{"compound": "NiAl(110) deposited on monoclinic MoO₂(10-1)", "method": "r2SCAN+rVV10", "ideal work of separation (W_sep) [J/m2]": 1.89, "shortest nearest-neighbour distance across the interface [angstrom]": 1.77, "contact potential difference Φ(film) − Φ(substrate) [eV]": 0.12}
{"compound": "Fd-3m La2Hf2O7(110) on F-43m ZnTe(110)", "method": "r2SCAN+rVV10", "ideal work of separation (W_sep) [J/m2]": 0.44, "shortest nearest-neighbour distance across the interface [angstrom]": 1.92, "interface dipole Δ [eV]": -1.05}
{"compound": "Pm-3m TiTc(110) on R-3 MgPSe3(0001)", "method": "r2SCAN+rVV10", "remark": "this method failed a lab check: work of separation", "ideal work of separation (W_sep) [J/m2]": 2.77}
{"compound": "Hf₂Si(101) deposited on YCu₅(10-10)", "method": "r2SCAN+rVV10", "ideal work of separation (W_sep) [J/m2]": 3.32, "shortest nearest-neighbour distance across the interface [angstrom]": 2.31, "contact potential difference Φ(film) − Φ(substrate) [eV]": -0.84}